Calculated properties

PET-MAD-S 1.6 (machine-learned potential) gives the Y-Ir-Zn compound Y2Ir2Zn (space group #71) a shear modulus (Hill average) of 40.64 GPa, a Young's modulus (Hill average) of 109.3 GPa, a Poisson's ratio (Hill average) of 0.344, a longitudinal speed of sound in a polycrystal of 4.048 km/s, a transverse speed of sound in a polycrystal of 1.972 km/s and an elastic Debye temperature of 243.2 K.
r2SCAN meta-GGA gives the Pd-In compound PdIn2 (space group #166) (on the lattice of AgIn2) (remark: without LO-TO splitting) a top optical phonon of 121 cm⁻¹.
HSE06 hybrid DFT gives TiGe3O8 (space group #12) a calculated smallest direct gap of 3.796 eV.
MACE-MPA-0 (machine-learned potential) gives MgHgO2 (space group R-3m) a volume of 14 Å³ per atom.